Calculated properties

formula; space group; theory; volumetric mass density [g/cm^3]; energy above the convex hull of competing phases [meV atom⁻¹]; cohesive energy [eV/atom]; density of states at the Fermi level [per eV per atom]
ScTiAl6; Fm-3m; r²SCAN; 3.26; 25; 4.22; 0.33